The recoil ejection of GeH from the surface of Si0.5Ge0.5(100)-(2×1), with one H on each dimer atom (kick along the outward normal to the group GeH as a whole, which has 3 Ge-Si bonds to the surface and whose Ge lies 1.49 Å below the highest atom, 1.22 nm² cell at 0 K) was studied in DFT (r2SCAN), where its average Ge-Si bond length to the surface before the kick equals 2.42 angstrom, its Ge–H distance inside the group before the recoil kick equals 1.54 angstrom and its group Bader charge q_Bader before recoil equals -0.25 e.